Computed values

Ti3InN (Pmmm) by WC → average volume per atom 14.8 Å³ per atom
intermetallic Ca₂Rh₂Zn (Immm, No. 71) by r²SCAN+SOC → DOS within ~0.2 eV of E_F 0.525 states/eV per atom